Computed values

revTPSS predicts that the Zn_{Co} defect in CsCl-type CoSi in Pm-3m, cubic (with 12.5% zinc) has a mean density of states in a window of roughly ±0.4 eV centred on EF of 0.676 states/eV per atom, a spin polarisation in the vicinity of the Fermi level of -20.32 %, a total magnetic moment per cell of 1.458 μB and a highest spin moment of any atom of 0.243 μB.